SrCrF<sub>6</sub> (Fm-3m) by MS-B86bl => ΔE<sub>f</sub> -2.92 eV atom⁻¹
Sr<sub>4</sub>AuHg<sub>3</sub> (Pmm2) by SevenNet-0 (machine-learned potential) => ΔE<sub>f</sub> -0.58 eV atom⁻¹